crystal, space group, case, functional, remark, substitution energy E_sub [eV]
rhombohedral AlBaPd₂, "R3̄m, No. 166", "Ga-on-Al substitution, 1 in 8", DFT (r2SCAN), -, 0.12
hexagonal In₃Rh₂Sc₃, "P6̄2m, No. 189", "Ag-on-Rh substitution, 1 in 6", DFT-PBEsol, doubtful, 0.89
Sn3GeSSe7, P3m1, "Te substituting for Se (site 7 of 7), 1 in 28", DFT (r2SCAN), doubtful: it includes the strain energy of another functional's geometry, 0.67
monoclinic ordered Sn₀.₁Ge₀.₉, "Cm, No. 8", "In-on-Ge substitution (site 4 of 5), 1 in 27", DFT-PBEsol, -, 0.52
tetragonal ordered Mg₀.₅Zn₀.₅Sc, "P4mm, No. 99", "Ga-on-Zn substitution, 1 in 8", DFT-PBEsol, -, -0.49
Y2BiO2, I4/mmm, "Se substituting for O, 1 in 10", SevenNet-0 (machine-learned potential), -, 4.87
monoclinic ordered Sn₀.₃Ge₀.₁Si₀.₆, "Cm, No. 8", "Bi-on-Si substitution (site 3 of 6), 1 in 18", MACE-MPA-0 (machine-learned potential), -, 0.50
hexagonal AlC₂RuZr₄, "P6̄m2, No. 187", "Ge-on-C substitution, 1 in 8", MS1, doubtful: it includes the strain energy of another functional's geometry, 2.75
InAl3P2As2, Cm, "O substituting for P (next to 3 Al and 1 In), 1 in 8", DFT (r2SCAN), -, -1.50
anti-bixbyite zinc nitride, -, "S-on-N substitution (site 2 of 2), 1 in 16", hybrid DFT (HSE06), doubtful: it includes the strain energy of another functional's geometry, 0.00
orthorhombic MoNbW₆, "Cmmm, No. 65", "Hf-on-Nb substitution, 1 in 4", DFT-PBEsol, -, 0.28
scheelite-type SrMoO4, I41/a, "Ru substituting for Sr, 1 in 4", DFT-PBEsol, -, 9.55
orthorhombic Se₄SnZr, "Pmn2₁, No. 31", "Nb-on-Zr substitution, 1 in 4", r2SCAN+D3(BJ), -, 1.71
FeSi-type RuSi, P213, "Ti substituting for Ru, 1 in 16", hybrid DFT (HSE06), doubtful: it includes the strain energy of another functional's geometry, 0.75
Pd5AgP, P4/mmm, "In substituting for Ag, 1 in 4", PET-OMat-S (machine-learned potential), -, -1.77
tetragonal BaGe₂PdRh, "I4̄m2, No. 119", "Au-on-Pd substitution, 1 in 5", PET-MAD-S 1.6 (machine-learned potential), doubtful: it relaxed to a cell whose proportions differ from the given one's by over 8%, 0.92